Crystal & Symmetry & System & Method & Remark & Result \\
\hline
Sr2Co(BO3)2(20-1) slab & No. 12 & O-terminated, with B beneath, from the bulk band edges & r2SCAN+U & - & valence band maximum below the vacuum level 5.7 eV \\
In2S3 & R-3c & P on S's site, in the growth that favours it most & r2SCAN with HSE06 band edges & further charges may be stable & formation energy ΔEf with the Fermi level at the center of the bandgap 0.11 eV \\
GaVO3(0001) slab & No. 194 & terminated by a half-occupied layer of GaO, with O beneath, from the bulk band edges & r2SCAN+U & - & electron affinity (EA) 4.2 eV \\
YO(NO3) & Pcca & (010) surface, ending in O over N, from the bulk band edges & r2SCAN+rVV10 & - & valence band maximum below the vacuum level 8.3 eV \\
Hg0.633Pd0.367Se & F-43m & random alloy & r2SCAN+rVV10 & The cell didn't keep the structure that is given, since its atoms moved up to 1.7 Å from their sites and it was strained by 10%, so its values are those of a distorted form & ⟨Hg–Se⟩ bond length 2.74 Å; ⟨Pd–Se⟩ bond length 2.49 Å \\
HfAl4C4(01-11) slab & No. 164 & Al-terminated, with Al, HfC2, Al, Al and C beneath & DFT (r2SCAN) & - & electron work function 3.9 eV \\
OsSbSe & No. 14 & Se vacancy & r2SCAN with HSE06 band edges & further charges may be stable & zero-phonon line energy E_ZPL for capture of a hole by the defect with charge -2 0.97 eV; dFC (hole capture, initial charge state -2) 0.12 eV; mean phonon energy of the q → q + 1 hole-capture transition with q = -2 20 meV; lower bound on the electron–phonon coupling strength (Huang–Rhys S) for hole capture at defect charge -2 5.9; classical hole capture barrier from the configuration coordinate diagram (initial charge -2) 1.58 eV; luminescence peak if a centre of charge -2 captures a hole radiatively 0.85 eV \\
ZnInGaO4 & No. 160 & Nb on the Ga site & r2SCAN with HSE06 band edges & further charges may be stable & luminescence band width at 300 K for capture of a hole by the defect with charge +1 0.65 eV \\
La2Mn2O3Se2(103) slab & No. 139 & Se-terminated, with O beneath, from the bulk band edges & DFT (r2SCAN) & - & valence band maximum below the vacuum level 4.1 eV \\
SrRuO4 & I41/a & (101) surface, ending in O over O, Ru and O & DFT (r2SCAN) & - & sphere-integrated magnetic moment of the topmost ruthenium atoms 0.73 μB \\
BaSnS3 & No. 62 & La on the Ba site, optimal growth conditions for forming the defect & r2SCAN+rVV10 with HSE06 band edges & further charges may be stable & formation energy ΔEf with the Fermi level at the center of the bandgap -0.33 eV \\
BaCo0.25Mg0.75F4 & No. 36 & substitutionally disordered alloy & r2SCAN+U & - & volume per atom 15 Å³ per atom \\
wurtzite CdS & - & N on the S site & hybrid DFT (HSE06) & - & no-phonon line energy for electron trapping by the defect in charge state 0 1.59 eV; lattice reorganization energy λ (e⁻ capture, initial q = 0) 0.56 eV; ⟨ħω⟩ (e⁻ capture, initial q = 0) 27 meV; lower bound on the HR factor for electron capture at charge 0 20.8; classical ΔEb for nonradiative electron capture at charge 0 0.48 eV; vertical emission energy for radiative electron capture by the 0 state 1.03 eV \\
Bi6Cr2O15 & Ccc2 & (100) surface, ending in half a plane of O over O & DFT (r2SCAN) & - & surface formation energy 0.6 J/m2 \\
zircon-type HfSiO4 & - & pair made of Al on the Si site and P on the Si site & hybrid DFT (HSE06) & Al_Si–P_Si(-4) has rearranged away from the named sites; some electrons of Al_Si–P_Si(-4) may be the host's own & μ_spin(q = -4) 0 μB \\
Sr3BiO6(11-3) slab & No. 14 & O-terminated, with 2 O beneath & DFT (r2SCAN) & - & directionally averaged tensile surface stress 0.8 N/m \\
Ti2Ir & I4/mmm & (110) surface, ending in Ti2Ir over Ti2Ir & DFT (r2SCAN) & - & directionally averaged tensile surface stress 2.2 N/m \\
ordered ScTe0.5S0.5(01-15) slab & No. 160 & Sc2S-terminated, with Te beneath & DFT (r2SCAN) & - & electron work function 2.8 eV \\
FeB-type ZrGe & - & Ge_Zr–Zr_Ge double antisite, charge: 0 & DFT (r2SCAN) & - & formation energy of a pair of neighbouring anti-site defects 4.94 eV \\
K2PdCl4(110) slab & No. 123 & terminated by a half-occupied layer of K, with Cl beneath & r2SCAN+rVV10 & - & computed energy gap at the surface 1.64 eV \\
Ga2SnSe4(011) slab & No. 66 & terminated by 2 Se, with Ga beneath & r2SCAN+rVV10 & - & directionally averaged tensile surface stress 0.4 N/m \\
ErIrGa & Pnma & neutral Ir vacancy, Ir-rich & DFT (r2SCAN) & - & formation enthalpy 2.0 eV \\
CdIn4P4Se & R3m & C on P's site, site 3a at 0 0 0.25 & hybrid DFT (HSE06) & - & (0/-) thermodynamic transition level above the valence band edge 0.06 eV; (0/-) thermodynamic transition level below the conduction band edge 1.19 eV \\
BeZnSi2P4 & I-4 & Si on Be's site, in the growth that favours it most & r2SCAN with HSE06 band edges & further charges may be stable & formation energy ΔEf with the Fermi level at the center of the bandgap 0.56 eV \\